DFT results

## Al2CS (110) surface in #122, 10.6 Å film
HSE06 results
electron affinity: 3.52 eV

## La5InTe4 in #87, P_Te defect, 1 in 16
r²SCAN results
lattice constant a: 10.29 Å
lattice constant c: 6.492 Å
mean distance from the doped site to its 6 nearest neighbours: 3.050 Å
change in volume per atom: -1.050 %

## Ca3Au2AgIn3 in #189
PET-OMat-S (machine-learned potential) results
lowest optical phonon at the zone centre (negative if imaginary): 60.68 cm⁻¹

## Ca4Cd2AsPSb2 in Cm
SCAN+rVV10 results
formation energy: -0.97 eV/atom

## MgPb3S2Se2 (11-20) surface in #160, 6.2 Å film
HISS+SOC results
ionization potential: 5.13 eV

## Ce2In in #194
HSE06 results
magnetic moment: 0.99 μB/atom

## B2 PdAl in Pm-3m, Hf substituting for Pd, 1 in 16
HISS results
density of states within about 0.4 eV of the Fermi level: 0.321 states/eV per atom

## Sc7SnO12 in P1, middle pair
MACE-MPA-0 (machine-learned potential) results
interaction energy of the pair (negative for attraction): 0.500 eV

## Ag2ZnCoTeO6 in #5
MACE-MPA-0 (machine-learned potential) results
shear modulus (Hill average): 21.37 GPa
Young's modulus (Hill average): 58.10 GPa
highest zone-centre vibration of the computed cell: 606.4 cm⁻¹
energy of mixing from Ag2Zn2TeO6 and Ag2Co2TeO6 in the C2/m structure: 8.094 meV/atom
Poisson's ratio (Hill average): 0.359
longitudinal speed of sound in a polycrystal: 4.107 km/s

## Ni3Si4 (001) surface in #12, 17.9 Å film
HSE06 results
remark: doubtful: it includes the strain energy of another functional's geometry
surface energy: 1.56 J/m2

## CaIrO4 (010) surface in #14, 5.1 Å film
r²SCAN+D3(BJ)-ATM results
magnetic moment: 0.17 μB/atom

## Ta3Zr3GaBi2 in P-62m
r²SCAN results
remark: doubtful: the cell's symmetry or starting geometry may have kept it from a lower structure
volume: 21.0 Å³/atom